DFT results

With r²SCAN+rVV10, we obtain for a gain peak (mostly the Si-H stretch of SiH bonded to three Si) in the infrared difference spectrum (after less before, reacting groups only, field normal to the surface, 20 cm-1 line width) of the step PH3(g) → PH2* + H* (at two bonded surface atoms (bare Si and bare Si)) on Si(110) covered with hydrogen except at the reacting site (computational cell 1.3 nm² in area) (remark: not checked against measurements; this method's intensities are noisy on Si and Ge, and weak ones by twofold or more; the product may have lower forms) a gain in integrated IR intensity per cell, taken as that of one line of matching height of 13 km/mol. Calculations on a gain peak (mostly the C-H stretch of CH bonded to two C and Ru; the higher in wavenumber of 2 such) in the infrared difference spectrum (after less before, reacting groups only, field normal to the surface, 20 cm-1 line width) of the step O-H* + Ru(EtCp)(dmpd) → O-Ru(EtCp)* + Hdmpd (dmpd = 2,4-dimethylpentadienyl) on α-cristobalite SiO2(101) surface with 4.9 single silanol groups per nm² (computational cell 1.6 nm² in area) with r²SCAN+rVV10 (remark: not checked against measurements; the product may have lower forms) yield a gain in integrated IR intensity per cell, taken as that of one line of matching height of 1.2 km/mol. With r²SCAN+rVV10, we obtain for a gain peak (mostly the N-H stretch of NH bonded to two Si) in the infrared difference spectrum (after less before, reacting groups only, field normal to the surface, 20 cm-1 line width) of the step N-H* + MoCl5 → N-MoCl4* + HCl on β-Si3N4(0001) with NH2 and NH coverages of 6.0 and 6.0 nm⁻² (computational cell 1.5 nm² in area) (remark: not checked against measurements; the product may have lower forms) a gain in integrated IR intensity per cell, taken as that of one line of matching height of 37 km/mol.